Simulation summary

orthorhombic CsSnBr₃ (cesium tin bromide) (Cmcm)
functional: hybrid DFT (HSE06)
computed band gap: 2.57 eV

tetragonal BeCl₄Li₂ (I4̄2m)
functional: DFT (LDA)
TDDFT absorption depth at 30.4 nm: 406.2 nm
TDDFT absorption depth at 58.4 nm: 14.0 nm
R(30.4 nm) from TDDFT: 0.22 %
R(58.4 nm) from TDDFT: 6.6 %
1/e absorption depth at 30.4 nm normalised to that at 58.4 nm: 28.9

orthorhombic RbBr₃ (rubidium tribromide) (Cmc2₁)
functional: r2SCAN+rVV10
pressure dependence of the mean index of refraction d⟨n⟩/dP: 73.93 10⁻³ per GPa
maximum acousto-optical figure of merit n⁶p²/(ρv³) for longitudinal sound waves: 271.44 10⁻¹⁵ s³/kg
max. Brillouin FOM (n⁷p²/ρv): 2486 10⁻⁹ m² s/kg

trigonal F₆IIn₂Ta (P3̄)
functional: r2SCAN+rVV10
magnetic moment: 0.00 μB per atom

double perovskite strontium aluminum tantalate (Fm3̄m)
functional: DD-r2SCANH with spin-orbit coupling
DD-r2SCANH minimum direct gap minus fundamental gap: 0.00 eV

cubic AsBr₁₂Ga₄Rb₃ (I23)
functional: r2SCAN+rVV10
E_form: -1.26 eV/atom

orthorhombic CuK₂P (Cmcm)
functional: r2SCAN+rVV10
lowest zone-centre optical mode frequency: 81 cm⁻¹
wavenumber of the highest vibrational mode at the Brillouin zone center with TO–LO splitting: 375 cm⁻¹

tetragonal InLi₂O₄Y (I4̄m2)
functional: DFT (r2SCAN)
remark: without LO-TO splitting
highest Γ-point phonon frequency: 533 cm⁻¹

CsInBi (P4/nmm)
functional: r2SCAN+rVV10
density: 6.04 g/cm3
cohesive energy: 2.42 eV/atom
density of states at the Fermi level: 0.34 per eV per atom

monoclinic AlBNa₂S₄ (C2/c)
functional: r2SCAN+rVV10
lowest zone-centre optical mode frequency: 52 cm⁻¹
wavenumber of the highest vibrational mode at the Brillouin zone center with TO–LO splitting: 701 cm⁻¹
mean infrared-active phonon frequency: 130 cm⁻¹

tetragonal Be₄Ir₅Pt (P4/mmm)
functional: time-dependent r2SCAN
position of the main maximum of −Im(1/ε) in TD-DFT: 29.2 eV

K2Lu3O(PO4)3 (P63/m)
functional: DFT (r2SCAN)
computed lowest direct bandgap: 5.61 eV